First-principles data

Compound  Symmetry  Case  Theory  Remark  Result
aqueous cleavage of the Si-B bond of SiH2(OH)-BH3⁻ (a cluster model of boron-doped silicon) by HF  -  3 additional explicit water molecules, 1 M etchant, direct pathway without adduct formation  LC-ωPBE-D3(BJ)/SMD//B3LYP-D4  this method missed its lab check  Δ‡G at 25 °C (greatest increase from the reactants or any preceding local minimum) 75.5 kJ mol⁻¹; log₁₀(k$_{TST}$/s⁻¹) per bond (25 °C, [etchant] = 1 M) -0.4
gas-phase reaction Rh(Me-amd)(CO)2 + H2 → RhH(CO)2 + HMe-amd  -  Me-amd: N,N'-dimethylacetamidinato  PBE0-D3(BJ)  -  magnitude of the imaginary frequency at the transition state 141 cm^-1; length of the cleaving H-H bond at the saddle point 0.813 angstrom; breaking Rh-N bond length in the transition state 2.557 angstrom; transition-state N-H bond length (bond being formed) 1.941 angstrom; transition-state Rh-H bond length (bond being formed) 1.891 angstrom
bare W(110)  -  TaCl5 adsorbed on a full inhibitor layer of aniline (bound by aniline → C6H6N* + ½ H2; 2.0 per nm²), 1.48 nm² cell  optB88-vdW//r2SCAN+rVV10  not checked against measurements; the inhibitors move aside, over an unknown barrier  adsorption energy of the intact molecule, negative when bound -2.49 eV
NH$_{2}$/NH-terminated amorphous Si$_{3}$N$_{4}$ (4.3 NH$_{2}$/nm², 4.3 NH/nm²)  -  MoCl5 adsorbed on a full inhibitor layer of butanoic acid (bound by nPrCOOH + NH2* → C4H7O2* + NH3; 4.3 per nm²), less one molecule per cell,, supercell area of 1.16 nm²  r2SCAN+rVV10  one patch of a glass that a learned potential made; the slab has a lower form  nearest-neighbour distance from the molecule's Cl to surface H 2.45 angstrom; shortest distance from the molecule's Mo to an inhibitor's O 2.12 angstrom; vertical distance of the precursor's Mo above the undisturbed layer's highest heavy atom -0.1 angstrom; net Bader charge on the adsorbed molecule -0.12 e
Cu  Fm-3m  Ti-S pair (Ti on Cu's site and S on Cu's site), 108-site supercell, 3.35 Å apart, on lattice sites 3.57 Å apart, sharing 4 host neighbours  RPBE on rescaled r2SCAN geometries  the same calculation in r2SCAN missed its lab check on indium's pairs in Cu and Ag  E$_{bind}$ (> 0 attractive, < 0 repulsive) -0.089 eV
elementary step TiH(NH$_{2}$)Cl* → TiH(NH$_{2}$)* + Cl* at the N/Ti-terminated (100) surface of TiN  -  -  harmonic transition-state theory on r2SCAN+rVV10//rev-vdW-DF2  the same calculation in rev-vdW-DF2 missed its lab check on barriers  log10 k$_{f}$(200 °C) in s⁻¹ -0.2; log10 k$_{f}$(300 °C) in s⁻¹ 2.0; log10 k$_{f}$(400 °C) in s⁻¹ 3.6; log10(k$_{rev}$/s⁻¹) at 300 °C, per site at unit coverages 10.6
polar orthorhombic (Pca21) Hf0.5Zr0.5O2 with Sc on 3.12% of the cation sites and P on 3.12% of the cation sites  -  stress-free, one quasi-random Hf15Zr15ScPO64 cell  HSE  not checked against measurements  a-axis lattice constant 5.267 angstrom; b-axis lattice constant 5.045 angstrom; lattice parameter c 5.080 angstrom
an isolated pair of neutral Al and Tc atoms  -  lowest electronic state found, head-on collision, by centre-of-mass energy  scalar-relativistic PBE0  not checked against measurements  minimum internuclear distance at a collision energy of 1000 eV 0.512 angstrom; minimum internuclear distance at a collision energy of 3000 eV 0.3419 angstrom
amorphous MoO$_{3}$ with 4.1 × 10¹⁴ OH/cm² (model of Mo native oxide)  -  MoO2Br2 adsorbed, at a gas pressure of 10 Pa, in a 1.46 nm² simulation cell  transition-state theory on rev-vdW-DF2//r2SCAN+rVV10  not checked against measurements; one patch of a glass that a learned potential made  log10 of the equilibrium fractional coverage by the intact molecule at 250 °C, ignoring reactions -7.0
non-crystalline In$_{2}$O$_{3}$  -  O atom (bonded to 4 In; 3.17 Å from the defect) (the lower in coupling of 2 such) at an O vacancy (charge +2; the missing O was bonded to 3 In; nearest metals In at 2.2 Å, In at 2.4 Å, In at 2.6 Å, In at 3.2 Å and In at 3.6 Å)  HSE06 on r2SCAN geometries  such values missed their lab check; a learned potential made the glass  nuclear quadrupole coupling constant C_Q of ¹⁷O -3.43 MHz
the gas-phase protolysis SiH3N(CH3)2 + HCOOH → SiH3OCHO + HN(CH3)2  -  -  ωB97X-D3(BJ)  -  activation entropy ΔS‡ at 298 K and 1 bar for the singlet pathway from isolated reactants -179.2 J/(mol K); vibrational zero-point component of Δ‡H on the singlet PES referenced to the separated reactants -1.2 kJ mol⁻¹
CH$_{3}$C(CH$_{2}$)(CH$_{3}$)N on Mo(111)  -  -  r2SCAN+rVV10//rev-vdW-DF2  the same calculation in rev-vdW-DF2 missed its lab check  energy of formation from CH$_{4}$(g), NH$_{3}$(g) and H$_{2}$(g) 2.01 eV
Mo$_{3}$Si  Pm$\bar{3}$n, #223  substitutional N (N_Mo) in the off-centre configuration  GGA-PBEsol  not checked against measurements  relative formation energy of N (most stable site = 0) under extreme Mo-rich conditions, at which a native defect forms at no energy cost 1.07 eV; relative formation energy of N (most stable site = 0) under extreme Si-rich conditions, at which a native defect forms at no energy cost 0.00 eV; relative formation energy of N (most stable site = 0) at chemical potentials midway between the two limits 0.40 eV
α-AlF3(01-12) with one added AlF3 unit  -  reaction Al* + 3 F* + 3 Sn(acac)2(g) → Al(acac)3(g) + 3 SnF(acac)(g) at the added Al atom (originally bonded to 5 F), 1.92 nm² cell  HSE06-D3(BJ)//r2SCAN+rVV10  r2SCAN+rVV10 missed its lab check on which materials etch  overall reaction energy, normalized per atom removed 1.33 eV
neon–aluminum neutral-atom pair in isolation  -  lowest potential curve found, separated-atom asymptote set to zero  scalar-relativistic MP2  not checked against measurements  potential energy of interaction with the atoms 1.5 Å apart 3.534 eV; potential energy of interaction with the atoms 1.6 Å apart 2.544 eV; potential energy of interaction with the atoms 1.8 Å apart 1.425 eV; potential energy of interaction with the atoms 2 Å apart 0.837 eV; potential energy of interaction with the atoms 2.2 Å apart 0.490 eV; potential energy of interaction with the atoms 2.4 Å apart 0.278 eV
bare α-Al2O3(0001)  -  reaction AlCl3(TMEDA)* + 3 H* (on O) → Al vacancy holding 3 H + AlCl3(TMEDA)(g) (TMEDA = tetramethylethylenediamine) at a top Al atom (originally bonded to 3 O), 1.37 nm² cell  r2SCAN+rVV10  not checked against measurements; a state may be metastable  desorption energy of the volatile etch product 2.41 eV
gaseous BCl3  -  name: boron trichloride  PBE0-D3(BJ)//ωB97X-D3(BJ)  not checked against measurements  EA_ad 0.59 eV; vertical detachment energy of the anion 1.83 eV
isolated Au atom on suspended defect-free graphene, strained 2% biaxially in tension  -  transition-state structure for through-plane migration across the sheet  r2SCAN+rVV10  -  perpendicular distance from the mid-plane of the sheet 0.76 angstrom; Bader charge on the Au atom 0.45 e; Hirshfeld atomic spin moment, Au 0.09 μB; N↑ − N↓ 1 μB; nearest-neighbor Au–C distance 2.02 angstrom; structural deformation energy of the sheet 13.97 eV
Si(111) with a full layer of Cl, one on each top Si atom  -  etch step H(g) → H (on the site's own Si), with the surface's Si-Si (the named bond) parted (the first reaction of H• near the Si-Si back bond of (*Si)2SiCl2; once the site has reacted with 1 Cl2), cell area 1.15 nm²  rev-vdW-DF2//r2SCAN+rVV10  r2SCAN+rVV10 missed its lab check on barriers; an adsorbed atom starts beneath the surface; another bond may react more easily; includes the strain of a crowded layer; semilocal DFT tends to lower or remove radicals' barriers; the path was followed in a higher electronic state  activation energy from the adsorbed state 0.12 eV; relative energy of the transition state, with the separated reactants as zero 0.05 eV; largest cumulative energy rise between any state and a later one on the reaction pathway 0.12 eV
CHCOH(a) → CCOH(a) + H(a) on the Ir(211) facet  -  -  harmonic transition-state theory on r2SCAN+rVV10//rev-vdW-DF2  the same calculation in rev-vdW-DF2 missed its lab check on barriers  log10 k$_{f}$(200 °C) in s⁻¹ 7.6; log10 k$_{f}$(300 °C) in s⁻¹ 8.6; log10 k$_{f}$(400 °C) in s⁻¹ 9.4; log10(k$_{rev}$/s⁻¹) at 300 °C, per site at unit coverages 5.3; log₁₀ of the surface reaction probability per collision from the gas phase at 300 °C 0.0
Al_Mo in a-Mo$_{2}$C  -  average over sites  PBEsol on r2SCAN geometries  not checked against measurements; a learned potential made the glass  substitutional energy with respect to bulk aluminum and bulk molybdenum -0.07 eV
the gas-phase ion-pair formation e⁻ + ZnEt(NiPr2) → Zn(NiPr2)⁻ + C2H5⁺ + e⁻  -  -  B2GP-PLYP-D3(BJ)//ωB97X-D3(BJ)  not checked against measurements  thermochemical onset at 0 K 9.81 eV
amorphous In-Zn mixed oxide with a molar In-to-Zn ratio of 1:1  -  O atom (bonded to 1 In and 3 Zn; 3.73 Å from the defect) at interstitial H (charge -1; as H on metal; nearest metals Zn at 1.8 Å, In at 1.9 Å, Zn at 2.0 Å, Zn at 3.0 Å and In at 3.1 Å)  r²SCAN  not checked against measurements; a learned potential made the glass; it may ionize in a larger cell; usually not the lowest form at this charge; without the cell's charged background, about 0.2 eV higher per unit of positive charge; with the core hole its sign may differ  initial-state ΔBE(O 1s) vs. the O mean in the defect-free film -0.46 eV; change in the atom's initial-state O 1s binding energy on introducing the defect -0.06 eV
additional sodium atom in the amorphous Si$_{2}$N$_{2}$O matrix  -  charge state q = +1, electron chemical potential at midgap, average over the cells' most stable sites  PBEsol on r2SCAN geometries  not checked against measurements; a learned potential made the glass; the guest binds to a flaw of the glass in some cells  E$_{sol}$ (ref. bulk Na) -1.36 eV; solution energy relative to an isolated Na atom -2.52 eV
clean Ru(0001)  -  reaction Ti(NMe2)4 → C8H23N4Ti* + H* (by C-H scission; Ti(NMe2)4 = tetrakis(dimethylamido)titanium) at a full inhibitor layer of acetic acid (bound by AcOH → C2H3O2* + ½ H2; 7.6 per nm²), less one molecule per cell,, at a gas pressure of 10 Pa, in a 1.57 nm² simulation cell  transition-state theory on rev-vdW-DF2//r2SCAN+rVV10  not checked against measurements; a product has no bond to the surface, and might desorb; assumes that the H is carried off; with estimated vibrations  log10 of net reaction events per site per second at 150 °C, disregarding competing reactions -17.0; log10 of net reaction events per site per second at 250 °C, disregarding competing reactions -15.1; log10 of net reaction events per site per second at 350 °C, disregarding competing reactions -13.7
Al$_{2}$O$_{3}$/SiO$_{2}$ bilayer on (001) silicon  -  O atom (bonded to 2 Si at 1.63 to 1.65 Å with an angle of 150°; 1.7 Å from the defect's centre; 0.1 Å into the amorphous SiO2 from the Si/SiO2 interface at the channel's lower face) at a Si dangling bond (backed by two Si and one O) (charge 0; spin moment 1 μB; 0.5 Å into the Si from the Si/SiO2 interface at the channel's lower face) in a stack  PBEsol ΔSCF on HSE06 geometries  atoms' shifts narrowly missed their lab check; one small model of the interface; the mean of any spin-split line  XPS binding-energy shift of O 1s from the same atom's defect-free value -0.06 eV
fluorine incorporated in place of oxygen in an amorphous In-Zn-O network (In-to-Zn ratio of 1 to 3)  -  O site, d(O–Zn) = 1.97, 1.99, 2.06 Å and d(O–In) = 2.22 Å in the defect-free cell  DD-PBE0  a learned potential made the glass; not checked against measurements; one site in one model  reaction energy ΔE for V_O (charge 0) + ½F$_{2}$ → filled site (charge +1) with E$_{F}$ at the conduction band minimum (negative if favourable) -4.58 eV; reaction energy ΔE for V_O (charge +2) + ½F$_{2}$ → filled site (charge +1) with E$_{F}$ at the conduction band minimum (negative if favourable) -4.73 eV
(100) HfF$_{4}$  -  reaction Hf* + 4 F* + 4 CH3OH(g) → Hf vacancy + Hf(OCH3)4(g) + 4 HF(g) at a top Hf atom (originally bonded to 6 F), cell area 1.52 nm²  HSE06-D3(BJ)//r2SCAN+rVV10  r2SCAN+rVV10 missed its lab check on which materials etch  overall reaction energy, normalized per atom removed 4.93 eV
*SiHCH$_{2}$CHCH$_{2}$ → *CH$_{2}$CHCH$_{2}$ + *SiH on the Si-terminated (111) facet of CoSi$_{2}$  -  -  harmonic transition-state theory on RPBE//rev-vdW-DF2  -  log10 k$_{f}$(200 °C) in s⁻¹ 7.6; log10 k$_{f}$(300 °C) in s⁻¹ 8.8; log10 k$_{f}$(400 °C) in s⁻¹ 9.6; log10(k$_{rev}$/s⁻¹) at 300 °C, per site at unit coverages 6.7
SrRu$_{2}$P$_{2}$  I4/mmm, #139  DFT-r2SCAN optimised crystal structure  r2SCAN with spin–orbit coupling  -  ballistic conductance per unit area across the (001) plane 0.300 ×10¹⁵ S/m²; ballistic conductance per unit area across the (100) plane 0.383 ×10¹⁵ S/m²; ballistic conductance per unit area across the (110) plane 0.376 ×10¹⁵ S/m²; ballistic conductance per unit area across the (101) plane 0.385 ×10¹⁵ S/m²; ballistic conductance per unit area across the (111) plane 0.373 ×10¹⁵ S/m²
ScPtZn  Cmcm, #63  r2SCAN cell and atomic positions, with b > c > a  r²SCAN  -  ρλ along the a axis at constant λ 9.85 ×10⁻¹⁶ Ω m²; resistivity–mean free path product for transport along b, constant-λ approximation 18.2 ×10⁻¹⁶ Ω m²; (ρ₀λ)_c, constant mean free path 14.5 ×10⁻¹⁶ Ω m²; resistivity scaling figure of merit ρλ (constant-λ approximation, from orientation-averaged σ) 13.3 ×10⁻¹⁶ Ω m²
atomic Mo adsorbed on Si-terminated hexagonal MoSi2(10-11)  -  -  RPBE//rev-vdW-DF2  the same calculation in rev-vdW-DF2 missed its lab check  ΔE$_{f}$ (reference: Mo(s)) 0.94 eV